r²SCAN ΔSCF on r²SCAN+rVV10 geometries run on OH-terminated bixbyite In2O3(111) with a bridging OH density of 3.4 nm⁻², Hf atom (in Cl3Hf; bonded to 3 Cl, and to 2 O of the surface) of the adsorbed product of the step O-H* + HfCl4 → O-HfCl3* + HCl, adsorbate coverage of 0.56 per nm² (remark: its lab check passed, but had no case like this; its calibration, in a metal, may not carry over; the product may have lower forms; less sure for a transition metal in a compound) finished: Hf 4f7/2 BE (vs. E_vac of the adsorbate-free surface, one-point calibration to experiment) = 21.23 eV
r²SCAN+rVV10 run on a free-standing (010) film of 6 cation layers cut from polar orthorhombic (Pca21) ZrO2, polar axis c, at +3% biaxial strain, bare (remark: not checked against measurements) finished: in-plane normal stress of the equally strained bulk along the 5.24 Å lattice vector (positive in tension) = 10.51 GPa, in-plane stress perpendicular to the 5.24 Å cell edge in the bulk crystal at the same strain (tensile positive) = 8.65 GPa, magnitude of the in-plane shear stress along the 5.24 Å cell edge in the bulk crystal at the same strain = 0.00 GPa
B3LYP-D4/C-PCM with no outer waters run on neutral complex [HfF2(OH)2(H2O)2] in water, distorted octahedral structure, 2S + 1 = 1 finished: r(Hf–F) = 2.009 Å, Hf–OH bond length = 1.994 Å, distance between hafnium and the coordinated water oxygen = 2.337 Å
r²SCAN + T-matrix and Boltzmann transport run on zinc-blende InP in F-43m, Ag at the In position (Ag(In)), 1E20 defects/cc, defect charge -2, free-carrier scattering off (remark: this method missed its lab check on dopants that give free carriers; the change in the bonds probably reaches beyond the atoms calculated) finished: mean inverse phonon lifetime at 0.5 THz from the defect mass difference alone = 0.00019 ns⁻¹, mean inverse phonon lifetime at 1 THz from the defect mass difference alone = 0.0044 ns⁻¹, mean inverse phonon lifetime at 1.5 THz from the defect mass difference alone = 0.050 ns⁻¹, mean inverse phonon lifetime at 2 THz from the defect mass difference alone = 0.42 ns⁻¹, mean inverse phonon lifetime at 3 THz from the defect mass difference alone = 0.58 ns⁻¹
PBEsol run on CaTiO3 (perovskite), (001) film clamped to the lattice of SrRuO3, space group Pmn21, pseudocubic axes a ≤ b (remark: not checked against measurements) finished: site-averaged Ti polar displacement δ_a = 0.116 Å, b component of the average Ti polar displacement = 0.116 Å, average Ti polar off-centering along c = 0.000 Å
rev-vdW-DF2//r²SCAN+rVV10 run on Ge(001)-(2×1):H surface, apart from the reacting sites, reaction GeCl2(g) → GeCl2* (addition to dangling bonds; the Ge atom bridges the two sites) at the two atoms of one dimer (bare Ge and bare Ge), 2.56 nm² supercell (remark: not checked against measurements) finished: reaction energy ΔE, separated reactants → product = -1.03 eV
detailed balance with unit sticking on rev-vdW-DF2 run on CH3CH2CH2CH3 adsorbed on Mo(110) (remark: this method missed its lab check on binding energies) finished: log10 of the desorption rate constant in s⁻¹ at 200 °C = 10.6, log10 of the desorption rate constant in s⁻¹ at 300 °C = 11.4, log10 of the desorption rate constant in s⁻¹ at 400 °C = 12.0
LDA run on orthorhombic Pca2_1 Hf0.5Zr0.5O2 with Y and Ce on 6.25% and 3.12% of the cation sites and compensating V_O on 1.56% of the O sites, unstressed, one Zr15Hf14Y2CeO63 SQS, +P to −P along the lowest unconstrained path located, 32 f.u. switched (remark: not checked against measurements) finished: ferroelectric switching energy barrier = 31.0 meV per formula unit
PBEsol ΔSCF on r²SCAN+rVV10 geometries run on Ir(111), with a quarter layer of O in fcc hollows (2×2), C atom (in C9H15Pt; bonded to H, 2 C and Pt, and to Ir of the surface) of the adsorbed product of the step Pt(MeCp)Me3 → C9H15Pt* + H* (Pt(MeCp)Me3 dissociates at a C-H bond of the ring's methyl), coverage 0.98 per nm² (remark: not checked against measurements; the product may have lower forms) finished: core-level C 1s binding-energy shift (relative to C bonded to H, 2 C and Pt in gaseous Pt(MeCp)Me3, 1.43, 1.43 and 2.33 Å from its heavy neighbours, after adding the adsorbate-free surface's work function) = 0.08 eV
harmonic transition-state theory on RPBE//rev-vdW-DF2 run on the reaction C2H5* + O* → CH3CH* + OH* on Ni(111) finished: log10(k_f/s⁻¹) at 200 °C, per site at unit coverages = 1.4, log10(k_f/s⁻¹) at 300 °C, per site at unit coverages = 3.5, log10(k_f/s⁻¹) at 400 °C, per site at unit coverages = 4.9, log10 of the reverse rate coefficient in s⁻¹ per surface site at 300 °C, for unit coverages of the reacting species = 3.1
r2SCAN run on β-Si3N4, Cd at the Si position (Cd(Si)), spin-polarized, total moment 1 μB at charge state -1 and 0 μB at charge state -2 (remark: such values missed their lab check) finished: effective phonon energy ħΩ in charge state -1, along the -1/-2 configuration coordinate = 49 meV, lattice relaxation energy in charge state -2, starting from the relaxed structure of charge state -1 = 0.72 eV, dimensionless Huang–Rhys coupling constant S for the defect relaxing in charge state -2 from its charge -1 geometry = 10, effective phonon energy ħΩ in charge state -2, along the -1/-2 configuration coordinate = 61 meV, luminescence band width at 0 K for capture of an electron by the defect with charge -1 = 0.58 eV
LAK on r²SCAN geometries run on a-InGaZnO (In:Ga:Zn = 1:3:2), O atom (bonded to 1 Ga and 3 Zn; to 1 Ga and 2 Zn without the defect; 2.72 Å from the defect) at interstitial H (charge -1; as H on metal; nearest metals Ga at 1.6 Å, Zn at 2.0 Å, Ga at 2.6 Å, Ga at 2.9 Å and Ga at 3.0 Å) (remark: such values missed their lab check; a learned potential made the glass; usually not the lowest form at this charge) finished: ¹⁷O NMR quadrupolar coupling parameter C_Q = 3.22 MHz
HSE06 run on HfSiO4 in I41/amd, O vacancy defect (v(O)), ground-state structure at each charge state q (remark: the spin is unsure; not checked against measurements) finished: relaxation volume at charge -2, Fermi level at the top of the valence band = 1.4 Å^3, relaxation volume in charge state -2 with the Fermi level at the conduction band minimum = -6.5 Å^3, biaxial strain coefficient of the formation energy ((001) plane, tensile strain positive) in charge state -2, Fermi energy at the valence-band maximum = 44 meV/%, strain derivative of the defect formation energy for uniaxial stress along [100] (tensile strain positive), charge state -2, E_F at the VBM, minimum over defect orientations = 11 meV/%, max. dE_f/dε over orientations (uniaxial stress ∥ [100], tensile ε > 0, q = -2, E_F = E_VBM) = 31 meV/%
harmonic transition-state theory on r²SCAN+rVV10//rev-vdW-DF2 run on reaction Ru(EtCp)(dmpd)* + H* → Ru(EtCp)* + Hdmpd* on Ru(10-11), Hdmpd: 2,4-dimethyl-1,3-pentadiene, dmpd: 2,4-dimethylpentadienyl (remark: the same calculation in rev-vdW-DF2 missed its lab check on barriers; the path may rise further; only an estimate, as no saddle converged) finished: log10(k_f/s⁻¹) at 200 °C, per site at unit coverages = 4.0, log10(k_f/s⁻¹) at 300 °C, per site at unit coverages = 5.5, log10(k_f/s⁻¹) at 400 °C, per site at unit coverages = 6.6, log10 of the reverse rate coefficient in s⁻¹ per surface site at 300 °C, for unit coverages of the reacting species = -19.3
r2SCAN run on a-InGaZnO (In:Ga:Zn = 2:2:1), O atom (bonded to 1 In and 2 Ga; 2.03 Å from the defect) at interstitial H (charge -1; as a hydroxyl; nearest metals Ga at 2.3 Å, In at 2.7 Å, Ga at 2.9 Å, In at 2.9 Å and Ga at 2.9 Å) (remark: such values missed their lab check; a learned potential made the glass; metals trap two of the electrons, and in HSE06 such forms are almost never as stable as charge +1) finished: ¹⁷O NMR quadrupolar coupling parameter C_Q = -3.23 MHz, asymmetry η_Q of the quadrupole coupling tensor = 0.87
PBEsol on r²SCAN+rVV10 geometries run on wurtzite-structured Al0.86Sc0.14N(0001) thin film with ruthenium (0001) top and bottom electrodes shorted together, t = 8 cation layers, cation-ordered alloy (minority species in zigzag chains), Ru (hcp) lattice-matched to the film by straining the metal, abrupt monodomain model (remark: the same calculation in r2SCAN+rVV10 missed its lab check; includes any change in the interface's bonding) finished: change in electron Schottky barrier height on polarization reversal (P away from minus toward the electrode) = -0.31 eV
B2GP-PLYP-D3(BJ)//ωB97X-D3(BJ) run on gas-phase dissociative electron attachment e⁻ + LaCl2(NMe2) → LaCl2 + NMe2⁻ (remark: not checked against measurements) finished: thermochemical threshold E_th(0 K) = 3.26 eV
r²SCAN+rVV10 run on C_1 on clean TaC(100) finished: closest C separation at the energetically most favourable adsorption site = 1.28 Å, h_ad at the global-minimum site (zero at the clean surface's outermost atom) = 1.19 Å, atoms-in-molecules (AIM) charge at the lowest-energy site = -0.73 e, abs(μ_spin) on the adatom (Hirshfeld, lowest site) = 0.00 Bohr magnetons
HSE06//r²SCAN+rVV10 run on initially bare Si0.5Ge0.5(100), with buckled dimers (p(2×2)), after adsorbing 9.8 F per nm², reaction F(g) → F(surface), 1.23 nm² supercell (remark: r2SCAN+rVV10 missed its lab check on metals; a rebuilt layer, which a real surface needn't reach; one random arrangement of the alloy) finished: mean differential reaction energy over the range from zero to this coverage = -5.18 eV
HISS run on Al_In point defect close to the interface of amorphous HfO2 on amorphous In2O3, distance from interface 1 into the amorphous In2O3: 3.0 Å (remark: one site in one model; the glass itself may hold the carrier; the same calculation in HSE06 missed its lab check) finished: E_t − E_v (+2/0), a-In2O3 = 2.05 eV
CCSD(T)//ωB97X-D3(BJ) run on electron-impact fragmentation of WCl6 gas into the cation WCl5⁺ and the atomic anion Cl⁻ (remark: not checked against measurements; some of this molecule's thresholds have a large triples correction) finished: thermochemical threshold E_th(0 K) = 7.16 eV
r²SCAN+rVV10 run on amorphous InGaZnO4 surface with an OH density of 6.9 nm⁻², reaction MoO2Cl2 → MoO2Cl* + Cl* at a full inhibitor layer of aniline (bound by aniline + OH* → C6H6N* + H2O; 4.3 per nm²), less one molecule per cell,, surface cell area 1.16 nm² (remark: one patch of a glass that a learned potential made; the slab has a lower form) finished: q_Bader of the reacting O atom at the transition state = -1.24 e, q_Bader of the reacting Zn atom at the transition state = 1.27 e, q_Bader of the reacting Mo atom at the transition state = 2.54 e, q_Bader of the reacting Cl atom at the transition state = -0.57 e
rev-vdW-DF2 run on SiBrCl adsorbed on the Si-terminated NbSi2(10-12) surface finished: net adsorbate charge (Bader partitioning of the electron density) = -0.33 e, Δφ on adsorption at 1.53 nm² per adsorbate = -0.02 eV, upper end of the adsorbate's harmonic vibrational spectrum = 525 cm⁻¹
HSE06 on r²SCAN geometries run on 3C-SiC (F-43m) containing 1.8×10²¹ cm⁻³ of substitutional B_C (3.7% of the C sublattice), periodic dopants in charge state q = 0, undoped lattice parameters from r2SCAN, w/o SOC (remark: not checked against measurements; its carriers are neither clearly free nor bound) finished: shift of the conduction band minimum on doping, referenced to the host atomic cores = 0.078 eV, band-unfolding weight of the CBM state = 99 %, B character of the CBM = 1.4 %, E_c(minority spin) − E_c(majority spin) = 0.008 eV
RPBE//rev-vdW-DF2 run on hydrogen transfer from adsorbed NH2 to the Si-terminated TiSi(210) surface (b < c < a setting) to form adsorbed NH (remark: not checked against measurements) finished: energy change of the surface reaction, each species adsorbed on its own = -0.22 eV
ωB97M-V//r²SCAN+rVV10 run on adsorbed WF6 on a hydroxylated wurtzite ZnO(10-10) slab with 3.0 terminal OH, 3.0 bridging OH and 3.0 H2O per square nanometre, undissociated, 0.75 molecules/nm² (remark: not checked against measurements; a bond of the surface opens) finished: electronic adsorption energy ΔE_ads, exothermic negative = -1.89 eV
r²SCAN+rVV10 run on a-C:H with a hydrogen content of 36 at.% (simulation cell C96H54), reaction C=C + H2O → C(OH)-CH of one molecule with one C=C bond, arithmetic mean across 3 typical bonds (remark: barely checked against measurements; the glass is a bond-switching model; probably about 0.2 eV too low, to judge by coupled cluster on molecules) finished: E(TS) − E(free molecule) − E(empty glass) = 2.56 eV, barrier height from the molecule's lowest-energy configuration adjacent to the bond = 2.53 eV
scalar-relativistic r²SCAN run on an isolated pair of neutral Ga and Hf atoms, lowest electronic state found, the interaction energy over the bare nuclei's repulsion (remark: not checked against measurements; lacks spin-orbit coupling, which matters here) finished: screening function φ(1.6 Å) = 0.000571, screening function φ(1.8 Å) = 0.000237, screening function φ(2 Å) = 5.67e-05, screening function φ(2.2 Å) = -4.9e-05, screening function φ(2.4 Å) = -0.000112
r²SCAN+rVV10 run on polar Pca2₁ ZrO2 containing Ba on 3.12% of cation sites together with compensating O-site vacancies on 1.56% of O sites, in-plane cell vectors of the polar phase's (001) plane scaled by +1% biaxial strain, own orientation of lowest energy, one special quasi-random Zr31BaO63 cell (remark: not checked against measurements) finished: relative energy with respect to the ferroelectric Pca2_1 film = -5.5 meV per formula unit
HSE06-D3(BJ)//r²SCAN+rVV10 run on LaF3 surface with (0001) orientation, reaction La(NMe2)* + F* + HNMe2(g) → La(NMe2)2* + HF(g) at a top La atom (originally bonded to 9 F), 1.33 nm² supercell (remark: not checked against measurements; a state may be metastable) finished: ligand-uptake reaction energy = 1.61 eV
PBEsol on r²SCAN+rVV10 geometries run on (001)-oriented polar orthorhombic ZrO2 film (space group Pca2_1) between two short-circuited NiAl(110) electrodes, 8 cation layers, mismatch taken up by straining the CsCl-type NiAl, abrupt interfaces, no domain walls, P = 0 taken at cubic fluorite (remark: the same calculation in r2SCAN+rVV10 missed its lab check; the electrode is strained by up to 7.8%; an electrode reconstructed; includes any change in the interface's bonding) finished: change in electron Schottky barrier height on polarization reversal (P away from minus toward the electrode) = 0.36 eV
HSE06 run on Cu7Cd4As in Pnnm, r²SCAN geometry, c < a < b setting finished: areal ballistic conductance for transport normal to the (111) plane = 0.408 ×10¹⁵ S/m²